Computed values

- NdSmMn4Ge4 (space group P4/mmm): r²SCAN formation energy -0.63 eV per atom
- Sr3B2N4 (space group Pm-3m, #221): r²SCAN formation energy -1.28 eV per atom
- Cs2Ba2O3 (cesium barium oxide) (space group P2_1/c, #14): r²SCAN+rVV10 formation energy -2.09 eV per atom
- AsSe2 (space group P21): r²SCAN+rVV10 formation energy -0.09 eV per atom
- hexagonal CrSi2: r²SCAN formation energy -0.25 eV per atom; vs observed: formation enthalpy = -23.1 kcal/mol (298 K)
- ScIn3 (space group I4/mmm): r²SCAN formation energy -0.36 eV per atom
- monoclinic CoGeO3: r²SCAN formation energy -1.54 eV per atom
- Sr6BiAlB6O18 (space group R-3, #148): r²SCAN formation energy -2.93 eV per atom